Simulation summary

Calculations on an O atom (bonded to 2 Ga and 1 Zn; to 1 In, 2 Ga and 1 Zn without the defect; 3.90 Å from the defect) at interstitial H (charge -1; as a hydroxyl; nearest metals Zn at 2.3 Å, Zn at 2.6 Å, Zn at 2.6 Å, In at 2.7 Å and Zn at 2.9 Å) in amorphous InGaZnO4 (cooled at 3 K/ps) with LAK on r2SCAN geometries (remark: such values missed their lab check; a learned potential made the glass; metals trap two of the electrons, and in HSE06 such forms are almost never as stable as charge +1; includes a lasting rearrangement of the glass) yield a ¹⁷O quadrupolar coupling constant C_Q of 5.01 MHz.